DFT results

Within LDA, KRb2TeF in P4/mmm is found to have an electron band mass of 0.24 mₑ. HfIr2In in P4/mmm was studied in r2SCAN, where its ρ_ph(300 K) in the ab plane equals 30.47 μΩ·cm, its ρ_ph(300 K) along c equals 3.391 μΩ·cm, its e-ph coupling constant equals 0.144 and its mean free path of electrons at 300 K equals 19.48 nm. Within r2SCAN, the Ba-Sr-Mg-Ca compound Ba6Sr2MgCa3 in Imm2 ([100] axis strained uniaxially by +1.5%) is found to have a maximum distance from Mg to its first-shell neighbors of 4.061 Å and an avg. transverse strain ε_T of -0.392 %. the Bi-Pd-Rh compound Bi8PdRh3 in C2/m was studied in PBEsol, where its computed bandgap equals 0.00 eV. Within PBEsol, Pb2GeSSe2 in Imm2 (in the unit cell of Pb2SnSSe2) (remark: without LO-TO splitting) is found to have a highest optical phonon frequency at Γ of 179 1/cm. Ba2RuInO6 (barium ruthenium indium oxide) in Fm-3m (+0.5% (111) biaxial strain) was studied in HSE06 (remark: not the ground state; without LO-TO splitting), where its highest optical phonon frequency at Γ equals 777 1/cm. Within LDA, ordered InP0.5As0.25Sb0.25 in P-4m2 is found to have a volume per atom of 27.2 Å3/atom. Within PBEsol+DMFT, the Nb-Pt-Al compound Nb2PtAl3 in Cmmm (-1% (001) biaxial strain) is found to have a maximum long-time d-shell magnetic moment in the paramagnetic phase of 0.058 Bohr magnetons, an instantaneous d-shell moment (maximum over sites) of 1.725 Bohr magnetons and a quasiparticle mass renormalisation of 1.086.